DFT results

rev-vdW-DF2 predicts that the reaction Co(tmeda)Cl2* → Co(tmeda)Cl* + Cl* on Si-terminated CoSi2(111) precovered with 6.1 I per nm² (1.49 nm² cell, tmeda: tetramethylethylenediamine) (remark: this method missed its lab check on clean surfaces' barriers; an adsorbed state may be short-lived; the layer rearranges into a higher form than its reference, and a lower one may exist; the search may have missed a lower arrangement of the layer; no saddle, and the path may rise further) has a ΔE_max of the proposed path vs. adsorbed reactant of 0.60 eV.

RPBE//rev-vdW-DF2 gives MoO₂Cl₂* → MoO₂Cl* + Cl* on Mo(321) precovered with 7.2 CH₃/nm² (cell cross-section 1.11 nm^2) (remark: the layer rearranges into a higher form than its reference, and a lower one may exist; the barrier may be too high, as the path starts above the reactants' lowest state; the search may have missed a lower arrangement of the layer; no saddle was found on the path) a ΔE_max of the proposed path vs. adsorbed reactant of 0.62 eV.

rev-vdW-DF2 gives the reaction AlCl₃F* → AlCl₂F* + Cl* on Al-terminated D023-ZrAl₃(110) (remark: this method missed its lab check; no saddle, as the path falls straight to the products; the top lies below the separated reactants or products) a ΔE_max of the proposed path vs. adsorbed reactant of -0.09 eV.

r2SCAN+rVV10//rev-vdW-DF2 predicts that H₂* → 2 H* on ethylbenzene-precovered Ru(101̄5) (2.4 PhEt nm⁻²) (1.69 nm² cell, PhEt: ethylbenzene) (remark: the same calculation in rev-vdW-DF2 missed its lab check on clean surfaces' barriers; an adsorbed state may be short-lived; it may split as it lands; getting through the layer probably has a higher barrier; no saddle, as the path falls straight to the products) has a ΔE_max of the proposed path vs. adsorbed reactant of 0.02 eV.

RPBE//rev-vdW-DF2 gives the reaction Hf(cyclo[CCHCHCHCH])CpCl2* → HfCpCl2* + cyclo[CCHCHCHCH]* on Si-terminated HfSi(210) (axes b < c < a) (remark: an adsorbate's ring lies on the surface, and has nearly left its metal; no saddle was found on the path) a ΔE_max of the proposed path vs. adsorbed reactant of 0.71 eV.

r2SCAN+rVV10//rev-vdW-DF2 gives the reaction Ru(Me-amd)2(CO)2* → Ru(Me-amd)(CO)2* + Me-amd* on Al-terminated RuAl(100) precovered with 22.3 Ru per nm² (1.61 nm² cell, Me-amd: N,N'-dimethylacetamidinate) (remark: the same calculation in rev-vdW-DF2 missed its lab check on clean surfaces' barriers; may include the slab's own magnetism; an adsorbed state may be short-lived; the surface itself rearranges; the layer rearranges into a higher form than its reference, and a lower one may exist; the search may have missed a lower arrangement of the layer; no saddle, as the path falls straight to the products) a ΔE_max of the proposed path vs. adsorbed reactant of 0.18 eV.

r2SCAN+rVV10//rev-vdW-DF2 gives the elementary step SiI₃N(CH₃)₂* + * → SiI₂N(CH₃)₂* + I* on Mo₅Si₃(110) with Si termination (remark: the same calculation in rev-vdW-DF2 missed its lab check; no saddle was found on the path) a ΔE_max of the proposed path vs. adsorbed reactant of 0.09 eV and a highest energy on the proposed pathway, relative to the vapour-phase reactant of -0.95 eV.

RPBE//rev-vdW-DF2 gives the reaction AlHF2* → AlHF* + F* on Ir(111) (remark: a bond is so stretched that an adsorbate may be little more than its pieces; no saddle was found on the path) a ΔE_max of the proposed path vs. adsorbed reactant of 1.11 eV.

RPBE//rev-vdW-DF2 predicts that the reaction Ti(N(CH3)2)2Cl2* → Ti(N(CH3)2)2Cl* + Cl* on Si-terminated C49-TiSi2(021) (axes a < c < b) (remark: no saddle, as the path falls straight to the products; the reactant is unbound in this method, so this means little) has a ΔE_max of the proposed path vs. adsorbed reactant of 0.27 eV.

r2SCAN+rVV10//rev-vdW-DF2 predicts that the AlCl₃* → AlCl₂* + Cl* step on Al-terminated Al₃Ti(110) at a CH₃CH(CH₃)O precoverage of 3.6 nm⁻² (cell cross-section 1.4 nm^2) (remark: the same calculation in rev-vdW-DF2 missed its lab check on clean surfaces' barriers; the layer rearranges into a higher form than its reference, and a lower one may exist; an adsorbed state may be short-lived; no saddle was found on the path) has a ΔE_max of the proposed path vs. adsorbed reactant of 0.20 eV.

RPBE//rev-vdW-DF2 gives the elementary step TaCl₅* → TaCl₄* + Cl* on the Al-terminated (110) surface of Al₃Ta at a preadsorbed Al coverage of 17.2 nm⁻² (cell cross-section 1.4 nm^2) (remark: an adsorbed state may be short-lived; no saddle was found on the path; the reactant is unbound in this method, so this means little) a ΔE_max of the proposed path vs. adsorbed reactant of 0.40 eV.

rev-vdW-DF2 gives the reaction Ti(CH3)Cl3* → Ti(CH3)Cl2* + Cl* on Al-terminated γ-TiAl(110) precovered with 6.6 C2H5 per nm² (cell cross-section 1.37 nm^2) (remark: this method missed its lab check on clean surfaces' barriers; the surface itself rearranges; an adsorbed state may be short-lived; the barrier may be far too high, as the path may not begin at the reactant's lowest pose; the layer rearranges into a higher form than its reference, and a lower one may exist; may include a further rebuilding of the surface; the barrier may be far too high, as the top wasn't joined to the reactant; no saddle, as the path falls straight to the products) a ΔE_max of the proposed path vs. adsorbed reactant of 1.65 eV.

RPBE//rev-vdW-DF2 predicts that the reaction Co(tmeda)Cl2* → Co(tmeda)Cl* + Cl* on Co/Si-terminated CoSi(100) precovered with 2.6 N(CH3)2 per nm² (1.56 nm² cell, tmeda: tetramethylethylenediamine) (remark: an adsorbed state may be short-lived; no saddle was found on the path; the reactant is unbound in this method, so this means little; the top lies below the separated reactants or products) has a ΔE_max of the proposed path vs. adsorbed reactant of -0.59 eV.

optB88-vdW//rev-vdW-DF2 gives the reaction Cu(hfac)(vtms)* → Cu(hfac)* + vtms* on Al-terminated θ-CuAl2(001) precovered with 5.5 C2H5 per nm² (1.83 nm² cell, hfac: hexafluoroacetylacetonate, vtms: vinyltrimethylsilane, SiC5H12) (remark: the same calculation in rev-vdW-DF2 missed its lab check on clean surfaces' barriers; the surface itself rearranges; it may split as it lands; no saddle was found on the path) a ΔE_max of the proposed path vs. adsorbed reactant of 1.22 eV.

RPBE//rev-vdW-DF2 gives the reaction Sc(cyclo[CCHCHCHCH])(Cp)* → Sc(Cp)* + cyclo[CCHCHCHCH]* on Sc/Si-terminated ScSi(010) (axes c < a < b) (remark: a much lower path may exist; no saddle, and the path may rise further) a ΔE_max of the proposed path vs. adsorbed reactant of 2.28 eV.

RPBE//rev-vdW-DF2 gives the reaction Mo(CO)3* → Mo(CO)2* + CO* on Mo/Si-terminated tetragonal MoSi2(110) (remark: no saddle, and the path may rise further) a ΔE_max of the proposed path vs. adsorbed reactant of 0.45 eV.

rev-vdW-DF2 gives the reaction Rh(acac)(CO)2* → Rh(CO)2* + acac* on Rh(211) precovered with 11.2 B per nm² (1.78 nm² cell, acac: acetylacetonate) (remark: this method missed its lab check on clean surfaces' barriers; the surface itself rearranges; no saddle, and the path may rise further) a ΔE_max of the proposed path vs. adsorbed reactant of 0.81 eV.

r2SCAN+rVV10//rev-vdW-DF2 predicts that SiH₄(ads) → SiH₃(ads) + H(ads) on iPr-amd-precovered (1.3 nm⁻²) Ni/Si-terminated NiSi(111) (1.54 nm² cell, iPr-amd: N,N'-diisopropylacetamidinate) (remark: the same calculation in rev-vdW-DF2 missed its lab check on clean surfaces' barriers; an adsorbed state may be short-lived; no saddle was found on the path; the top lies below the separated reactants or products) has a ΔE_max of the proposed path vs. adsorbed reactant of -0.20 eV.

r2SCAN+rVV10//rev-vdW-DF2 predicts that the dissociation of adsorbed IrCl₃ into adsorbed IrCl₂ and adsorbed Cl on the Si-terminated (011) surface of IrSi (b < a < c setting) precovered with 12.7 H per nm² (cell cross-section 1.57 nm^2) (remark: the same calculation in rev-vdW-DF2 missed its lab check on clean surfaces' barriers; it may split as it lands; the barrier may be too high, as the path starts above the reactants' lowest state; no saddle, and the path may rise further) has a ΔE_max of the proposed path vs. adsorbed reactant of 1.00 eV.

r2SCAN+rVV10//rev-vdW-DF2 gives Al(CH₃)₃* → Al(CH₃)₂* + CH₃* on the (110) face of IrAl, Al/Ir-terminated, with 7.8 CH₃ nm⁻² preadsorbed (cell cross-section 1.02 nm^2) (remark: the same calculation in rev-vdW-DF2 missed its lab check on clean surfaces' barriers; an adsorbed state may be short-lived; the surface itself rearranges; the layer rearranges into a higher form than its reference, and a lower one may exist; getting through the layer probably has a higher barrier; no saddle was found on the path) a ΔE_max of the proposed path vs. adsorbed reactant of 1.51 eV and a maximum of the proposed path's energy profile (separately adsorbed products set to zero) of 0.91 eV.

rev-vdW-DF2 predicts that the reaction Al(acac)I2* → Al(acac)I* + I* on Al-terminated Ni2Al3(10-11) (acac: acetylacetonate) (remark: this method missed its lab check; no saddle, as the path falls straight to the products) has a ΔE_max of the proposed path vs. adsorbed reactant of 0.03 eV and a highest energy on the proposed pathway, relative to the vapour-phase reactant of -2.87 eV.

r2SCAN+rVV10//rev-vdW-DF2 predicts that the reaction Si3H8* → SiH3SiH2* + SiH3* on Si-terminated MnP-type RhSi(011) (axes b < a < c) precovered with 4.4 CH2CHCH2 per nm² (cell cross-section 1.58 nm^2) (remark: the same calculation in rev-vdW-DF2 missed its lab check on clean surfaces' barriers; no saddle, and the path may rise further) has a ΔE_max of the proposed path vs. adsorbed reactant of 2.83 eV and a highest energy on the proposed pathway, relative to the vapour-phase reactant of 2.35 eV.

optB88-vdW//rev-vdW-DF2 gives the surface reaction Co(CO)₃(NO)(ads) → Co(CO)₃(ads) + NO(ads) on Al/Co-terminated CoAl(110) with preadsorbed Co at a coverage of 17.6 nm⁻² (cell cross-section 0.91 nm^2) (remark: the same calculation in rev-vdW-DF2 missed its lab check on clean surfaces' barriers; it may split as it lands; no saddle was found on the path) a ΔE_max of the proposed path vs. adsorbed reactant of 0.73 eV.

RPBE//rev-vdW-DF2 predicts that the reaction TiCpNCl3* → TiCpCl3* + N* on N/Ti-terminated TiN(100) (remark: no saddle was found on the path) has a ΔE_max of the proposed path vs. adsorbed reactant of 2.90 eV.